DFT results

With PBE, we obtain for Ni9Sb8Zn7 in Fm-3m a mean atomic volume of 17 Å3/atom.

With PBE, we obtain for MgO3Zn2 in Imm2 (+3.6% shear, axes [001] and [100]) an average distance from each atom to its closest neighbor of 1.989 Å, a minimum first-shell distance around O of 1.974 Å and a maximum first-shell bond length around oxygen of 2.016 Å.

Calculations on a two-dimensional crystal of boron phosphide with PBEsol yield a valence band maximum below the vacuum level of 5.2 eV.

Calculations on Si4TaTi2Zr in Pmm2 with PBEsol yield a maximum first-shell bond length around tantalum of 2.927 Å.

Calculations on KLaO6Zr2 in I-42m (4.5 GPa) with PBE yield a computed bandgap of 3.6 eV.

Calculations on 1T-PtSe2 in P-3m1 with vdW-DF-cx yield a DOS within ~0.2 eV of EF of 0.246 states/eV per atom.

Calculations on MnCl2 in P42/nmc with PBE+D3(BJ) (remark: not the ground state) yield a VRH shear modulus G of 6.44 GPa, a Young's modulus (Voigt–Reuss–Hill average) of 17.21 GPa, a C11 of 38.13 GPa, a C12 of 10.35 GPa, a C13 of 15.13 GPa and a C33 of 15.92 GPa.

Calculations on S4SnV in P3m1 with PBEsol (remark: doubtful: it includes the strain energy of another functional's geometry) yield an E_form of -0.6 eV per atom.

Calculations on alpha-iron (ε_biax = +2% in the (001) plane, all other strains zero) with r²SCAN yield a magnetic moment per atom of 2.6 μB per atom. As measured, unstrained Fe (Im-3m) has a saturation moment per atom of 2.2 μB (bulk).

Calculations on layered hexagonal AlN in P63/mmc (at 10 GPa) with PBEsol yield a computed bandgap of 3.6 eV. Experimentally, AlN (hexagonal) at ambient pressure has a band gap of 6.2 eV (300 K, direct).

Calculations on CoInNi2Sb in P3m1 with MACE-MPA-0 (machine-learned potential) yield a mean atomic volume of 16 Å3/atom.

Calculations on Cr3FeO6 in R3 ((0001) in-plane biaxial strain of -3%) with PBEsol yield a maximum local spin moment of 3.933 Bohr magnetons.